Crystal	Space group	Case	Method	Remark	Result
isolated system of one neutral indium atom and one neutral mercury atom	-	ΔE = E_pair − ΣE_atom, lowest electronic state identified	scalar-relativistic PBE0	not checked against measurements	interaction energy at a separation of 2.6 Å 0.000 eV; interaction energy at a separation of 2.8 Å -0.189 eV
the reaction CoCl* + H* → Co* + HCl* on Si-terminated CoSi2(111)	-	-	r²SCAN+rVV10//rev-vdW-DF2	this method puts whole depositions too far uphill	energy of reaction with all species adsorbed separately 1.05 eV
SnAgLu	P-62m	after r2SCAN structural relaxation	HSE	-	ballistic-limit conductance per cross-sectional area, current crossing the (0001) plane 0.125 ×10¹⁵ S/m²; ballistic-limit conductance per cross-sectional area, current crossing the (10-10) plane 0.0767 ×10¹⁵ S/m²; ballistic-limit conductance per cross-sectional area, current crossing the (11-20) plane 0.0746 ×10¹⁵ S/m²; ballistic-limit conductance per cross-sectional area, current crossing the (10-11) plane 0.115 ×10¹⁵ S/m²
lone Re adatom on a suspended h-BN sheet, one layer thick, with a tetravacancy of one N and its three neighbours, its 6 edge atoms replaced by O	-	-	HSE06+rVV10 on r²SCAN+rVV10 geometries	the same calculation in r2SCAN+rVV10 missed its lab check	most favourable site energy, adatom on the perfect sheet taken as zero -0.07 eV; transition-state energy for passing through the sheet, relative to an adatom on the pristine sheet 1.50 eV
non-crystalline InGaZnO4 with 6.9 surface OH per nm²	-	reaction O-TaCl4* + H2O → O-TaCl3(OH)* + HCl (co-reactant's ligand exchange; following O-H* + TaCl5 → O-TaCl4* + HCl; the grafted Ta is bonded to one O and one OH of the surface), lateral cell area of 1.16 nm²	rev-vdW-DF2//r²SCAN+rVV10	r2SCAN+rVV10 missed its lab check on barriers; a higher saddle may lie on the way; one patch of a glass that a learned potential made; other bonds change too	barrier height referenced to the adsorbed state 1.10 eV; E_a,overall incl. desorption (largest energy increase from any state to a later one) 1.10 eV
gaseous Rh(hfac)(CO)	-	name: carbonyl(hexafluoroacetylacetonato)rhodium	B2GP-PLYP-D3(BJ)//ωB97X-D3(BJ)	not checked against measurements	vertical ionization energy 8.77 eV; adiabatic ionization energy 8.60 eV; vertical electron affinity (VEA) 2.29 eV; EA (adiabatic) 2.62 eV; anion VDE 3.23 eV
Ni2LaSi	R-3m	(11-20) surface orientation, in-plane transport direction orthogonal to [1-10-1], no grain boundaries, purely diffuse surface scattering	r²SCAN + a Boltzmann size-effect model	not checked against measurements; its bulk resistivity comes from a calculation that missed its lab check	resistivity at 295 K for a film thickness of 5 nm 26.5 μΩ·cm; resistivity at 295 K for a film thickness of 10 nm 22.6 μΩ·cm; resistivity at 295 K for a film thickness of 20 nm 20.3 μΩ·cm
Al0.75Sc0.25N (wurtzite), Zn content 4.17% and Hf content 4.17% of cation sites	-	fully relaxed Al32Sc12Hf2Zn2N48 supercell, one special quasi-random structure	r²SCAN+rVV10	not checked against measurements	a-axis length 3.248 Å; c-axis lattice constant 5.013 Å
reaction in which HF2⁻ cleaves the Nb–N bond of NbO(OH)2-NHNbO(OH)2, a model fragment of an oxidised niobium nitride surface, in an aqueous medium	-	3 additional explicit water molecules, 1 M etchant, pathway in which the metal first binds the incoming group	ωB97M-V/SMD//B3LYP-D4	this method missed its lab check; the metal has fewer neighbors than in many solids, so may react far more easily than its film; the metal may hold too few waters; ωB97M-V's barriers on metals are below measured ones; forms with a further bridge, which can be much lower, were left out	gas-phase electronic contribution to ΔG‡ at 25 °C -44.6 kJ/mol; contribution of implicit solvation to the free energy of activation at 25 °C 73.4 kJ/mol; zero-point vibrational energy (ZPVE) contribution to the Gibbs energy of activation at 25 °C 1.8 kJ/mol; thermal enthalpy contribution to ΔG‡ at 25 °C -3.4 kJ/mol; activation entropy term −TΔS‡ at 25 °C 8.3 kJ/mol
the reaction Ir(acac)(CO)* → Ir(CO)* + acac* on Al/Ir-terminated IrAl(110)	-	acac: acetylacetonate	rev-vdW-DF2	the barrier may be far too high, as the path may not begin at the reactant's lowest pose	transition-state Ir–O bond length for the bond being broken 3.54 Å; transition-state imaginary-mode wavenumber with immobile slab atoms, sign dropped 43 cm^-1; net atomic Bader charges summed over the adsorbate in the transition state -1.57 e; zero-point energy correction to the forward activation energy -0.05 eV
diamond-cubic Ge	-	S at a substitutional site (SGe), at the measured lattice, charge 0, atom: Ge with 3 Ge at 2.47 Å, 2.1 Å from the defect	PBEsol ΔSCF on r²SCAN geometries	such values missed their lab check; one k-point can split like atoms by about 0.3 eV	ΔE_B(Ge 2p) relative to the perfect crystal -0.78 eV
Y-substituted m-phase Hf0.5Zr0.5O2 (P21/c) with an Y cation fraction of 6.25% and a compensating O-vacancy fraction of 1.56%	-	+2% biaxial strain relative to the polar phase's (111) plane, lowest-energy orientation for this phase, one Hf15Zr15Y2O63 SQS cell	r²SCAN+rVV10	not checked against measurements	shortest edge length of the pseudo-cubic unit cell 4.985 Å; intermediate pseudocubic lattice parameter 5.135 Å; longest pseudocubic lattice parameter 5.327 Å
Mg at the Σ5 (310)[001] symmetric tilt grain boundary of Cu (fcc)	-	substitutional at Cu site, 1.24 solute atoms/nm²	r²SCAN + Landauer transport	this method missed its lab check on pure metals' clean boundaries; may not be converged	solute-induced increase in specific grain boundary resistance -0.004 fΩ m²; RA 0.148 fΩ m²; ⟨R⟩, average electron reflection probability 14.5 %; area-normalized Landauer conductance 0.9788 ×10¹⁵ S/m²
amorphous Ga-Zn oxide (Ga:Zn = 1:2)	-	Ga atom (with a share of the trapped electrons; neighbours O at 1.86, 1.89 and 1.97 Å; nearest metal Zn at 2.35 Å; 3.22 Å from the defect) at an O vacancy holding one H (charge -1; as H on metal; the missing O was bonded to 2 Ga and 1 Zn; nearest metals Zn at 1.6 Å, Ga at 1.8 Å, Zn at 3.0 Å, Ga at 3.2 Å and Zn at 3.3 Å)	r²SCAN	not checked against measurements; a learned potential made the glass; metals trap two of the electrons, and in HSE06 such forms are almost never as stable as charge +1; without the cell's charged background, about 0.2 eV higher per unit of positive charge; with the core hole its sign may differ	initial-state contribution to the Ga 1s binding energy shift from the average over Ga atoms in the defect-free film -0.07 eV; ΔE_B(Ga 1s, initial state) with respect to the same site in the defect-free cell -0.48 eV
non-crystalline SiO2 with 4.1 surface OH groups per square nanometer	-	reaction O-H* + Mo(C6H6)2 → O-Mo(C6H6)(C6H6·H)* at a full inhibitor layer of acetic acid (bound by AcOH + OH* → C2H3O2* + H2O; 3.4 per nm²), less one molecule per cell,, slab cell with a surface area of 1.45 nm²	optB88-vdW//r²SCAN+rVV10	not checked against measurements; a structure isn't fully relaxed; an unconfirmed saddle; one patch of a glass that a learned potential made; the slab has a lower form	transition-state level, with the zero of energy at the separated reactants 0.81 eV; transition-state destabilization by the inhibitor (positive if raised), inhibited minus uninhibited surface at their respective best sites 1.23 eV
a 3-atom Pt cluster on monolayer MoS2	-	lowest form found, unreacted with the surface	r²SCAN+rVV10	this method missed its lab check	island binding energy per atom with respect to well-separated adatoms (> 0 if bound) 0.55 eV; single-atom removal energy, referenced to an isolated adatom on the surface 1.33 eV; energy per atom relative to the bulk metal 2.45 eV; mean adsorption energy per atom relative to free atoms (positive = exothermic) 3.66 eV